{"compound": "Nb3MoN4", "space_group": "P-6m2", "system": "neutral Nb vacancy (site 1 of 2), 32-atom cell, from the pure elements", "method": "PBEsol", "E_form [eV]": 2.28}
{"compound": "Si4CGe3", "space_group": "Pmm2", "system": "neutral Si vacancy (next to 4 Ge), 32-atom cell, from the pure elements", "method": "PET-MAD-S 1.6 (machine-learned potential)", "E_form [eV]": 2.23}
{"compound": "AgNi5Se8", "space_group": "I-4m2", "system": "neutral Ag-on-Ni antisite (6-fold site), 28-atom cell, from the pure elements", "method": "PET-OMat-S (machine-learned potential)", "E_form [eV]": 1.42}
{"compound": "MgMoPt6", "space_group": "P4/mmm", "system": "neutral Mg-on-Pt antisite defect (next to 4 Mo and 8 Pt), 32-site supercell, all Δμ = 0 relative to the elemental phases", "method": "r2SCAN", "E_form [eV]": -0.37}
{"compound": "AuBa2Ga3Ge4", "space_group": "P-4m2", "system": "neutral vacancy on the Ga sublattice (5-fold site), 40-site supercell, all Δμ = 0 relative to the elemental phases", "method": "PET-OMat-S (machine-learned potential)", "E_form [eV]": 0.88}
{"compound": "GeO8Ti2Zr", "space_group": "Cm", "system": "neutral vacancy on the O sublattice (site 3 of 8), 36-site supercell, all Δμ = 0 relative to the elemental phases", "method": "r2SCAN", "E_form [eV]": 5.26}
{"compound": "Au4Al", "space_group": "I4/m", "system": "neutral Al-on-Au antisite, 25-atom cell, Au-rich", "method": "HSE06", "remark": "doubtful: it includes the strain energy of another functional's geometry", "E_form [eV]": 0.59}
{"compound": "WPd4", "space_group": "R-3m", "system": "neutral H interstitial, 35-atom cell, from the pure elements", "method": "PET-OMAD-S (machine-learned potential)", "E_form [eV]": -0.18}
{"compound": "Al2C4TaTi5", "space_group": "P-3m1", "system": "neutral vacancy on the Ti sublattice (site 3 of 3), 48-site supercell, all Δμ = 0 relative to the elemental phases", "method": "PET-OMat-S (machine-learned potential)", "E_form [eV]": 7.10}
{"compound": "O6PbSc2Zr", "space_group": "R3", "system": "neutral vacancy on the O sublattice (site 1 of 2), 30-site supercell, all Δμ = 0 relative to the elemental phases", "method": "PBEsol", "E_form [eV]": 5.96}
{"compound": "CaCo4P2", "space_group": "P42/mnm", "system": "neutral P vacancy, 28-atom cell, from the pure elements", "method": "SevenNet-0 (machine-learned potential)", "E_form [eV]": 3.71}
{"compound": "NO2Ti6", "space_group": "P-31m", "system": "neutral B interstitial defect, 27-site supercell, all Δμ = 0 relative to the elemental phases", "method": "AM05", "remark": "doubtful: it includes the strain energy of another functional's geometry", "E_form [eV]": -0.58}
{"compound": "Cd2SnZn2Te5", "space_group": "Cm", "system": "neutral Te vacancy (next to 2 Zn), 30-atom cell, from the pure elements", "method": "HSE06", "E_form [eV]": 1.00}
{"compound": "BaGaAl", "space_group": "P3m1", "system": "neutral Ba interstitial, 54-atom cell, from the pure elements", "method": "MACE-MPA-0 (machine-learned potential)", "E_form [eV]": 2.05}
{"compound": "Br6K2RbSb", "space_group": "R3", "system": "neutral vacancy on the Sb sublattice, 40-site supercell, all Δμ = 0 relative to the elemental phases", "method": "HSE06", "remark": "doubtful: it includes the strain energy of another functional's geometry", "E_form [eV]": 5.30}
{"compound": "Mg4Rh2AuCu", "space_group": "R-3m", "system": "neutral Rh-on-Cu antisite, 32-atom cell, from the pure elements", "method": "PBEsol", "E_form [eV]": -0.99}
{"compound": "Ga6SSeTe4", "system": "neutral vacancy on the Te sublattice (site 4 of 4) in a sheet, 60-site supercell, all Δμ = 0 relative to the elemental phases", "method": "SevenNet-0 (machine-learned potential)", "E_form [eV]": 1.47}
{"compound": "CoNi5Pt6", "space_group": "P4/mmm", "system": "neutral vacancy on the Ni sublattice (site 3 of 3), 48-site supercell, all Δμ = 0 relative to the elemental phases", "method": "r2SCAN+rVV10", "remark": "doubtful: it includes the strain energy of another functional's geometry", "E_form [eV]": 1.26}
{"compound": "SrCa3Au4", "space_group": "P4/mmm", "system": "neutral Ca interstitial, 32-atom cell, from the pure elements", "method": "PET-MAD-S 1.6 (machine-learned potential)", "E_form [eV]": 2.54}
{"compound": "Se10Sn2TaTi2", "space_group": "P3m1", "system": "neutral Se-on-Sn antisite defect (site 2 of 2), 45-site supercell, all Δμ = 0 relative to the elemental phases", "method": "SCAN+rVV10", "remark": "doubtful: it includes the strain energy of another functional's geometry", "E_form [eV]": 1.43}
{"compound": "C4Mo2SiTi", "space_group": "P3m1", "system": "neutral vacancy on the C sublattice (next to 1 Mo and 3 Ti), 32-site supercell, all Δμ = 0 relative to the elemental phases", "method": "r2SCAN+D3(BJ)-ATM", "remark": "doubtful: the cell, or its vacuum, may be too small for this result", "E_form [eV]": 1.28}
{"compound": "Cd6S2Se5Zn", "space_group": "R3m", "system": "neutral vacancy on the Cd sublattice (site 1 of 6), 42-site supercell, all Δμ = 0 relative to the elemental phases", "method": "r2SCAN", "E_form [eV]": 3.78}
{"compound": "zinc-blende BePo", "space_group": "F-43m", "system": "neutral Po interstitial, 32-atom cell, Po-rich", "method": "HSE06", "remark": "doubtful: it includes the strain energy of another functional's geometry", "E_form [eV]": 6.85}
{"compound": "CdHgSe3Zn", "space_group": "P3m1", "system": "neutral vacancy on the Hg sublattice (site 1 of 2), 36-site supercell, all Δμ = 0 relative to the elemental phases", "method": "PBEsol", "E_form [eV]": 1.96}